formula  symmetry  functional  result
Ba₃Sr₁₃  Amm2  DFT-r2SCAN  average Ba Bader charge 0.29 e; average Sr Bader charge -0.07 e
C₁₂H₁₄Cl₂N₂O₂  C2/c  r²SCAN+rVV10  formation enthalpy -0.25 eV per atom
Te2O3F2  P-1  r²SCAN+rVV10  second-order elastic constant C24 -0.1 GPa; second-order elastic constant C25 -5.2 GPa; second-order elastic constant C26 -0.4 GPa; second-order elastic constant C34 8.3 GPa; second-order elastic constant C35 -5.7 GPa; second-order elastic constant C36 2.0 GPa
NaAuF₅  P1̄  DFT-HSE06  calculated VBM–CBM gap 3.64 eV
C₁₄H₆Cl₂F₄N₆  P2₁/c  DFT-HSE06  calculated direct gap Eg^dir 2.66 eV; calculated E_gap with SO coupling 2.66 eV
La₂ScMg₅  I4/mmm  DFT-r2SCAN  spontaneous magnetization 0.040 T; spin polarization P at the Fermi energy -8 %
LiY3S4  Pm-3m  DFT-r2SCAN  reflectance at 450 nm 4 %; reflectance at 550 nm 19 %; reflectance at 633 nm 51 %; reflectance at 650 nm 54 %
Mg₂Cu₃Zn  P6₃/mmc  DFT-r2SCAN  electronic density of states at the Fermi level N(EF) 0.34 per eV per atom